{"formula": "columbite-type V₂NiO₆", "xc": "r2SCAN+U", "degree of spin polarisation of a current flowing in the best direction [%]": 0.00, "largest altermagnetic band splitting [eV]": 0.00, "mean altermagnetic band splitting [eV]": 0.000, "altermagnetic (AM) stabilisation energy ΔE = min(E_non-AM) − min(EAM) [meV per magnetic atom]": -0.2}
{"formula": "monoclinic ZrCr₂YO₆", "sg": "#4", "xc": "DFT (r2SCAN)", "remark": "not an altermagnet", "degree of spin polarisation of a current flowing in the best direction [%]": 0.00, "largest altermagnetic band splitting [eV]": 0.00, "mean altermagnetic band splitting [eV]": 0.000}
{"formula": "γ-V₂LiO₅", "xc": "r2SCAN+U", "degree of spin polarisation of a current flowing in the best direction [%]": 0.00, "largest altermagnetic band splitting [eV]": 0.00, "mean altermagnetic band splitting [eV]": 0.000, "altermagnetic (AM) stabilisation energy ΔE = min(E_non-AM) − min(EAM) [meV per magnetic atom]": -4.8}
{"formula": "orthorhombic Ni₂O₃", "sg": "#70", "xc": "r2SCAN+U", "remark": "not an altermagnet", "degree of spin polarisation of a current flowing in the best direction [%]": 0.00, "largest altermagnetic band splitting [eV]": 0.00, "mean altermagnetic band splitting [eV]": 0.000}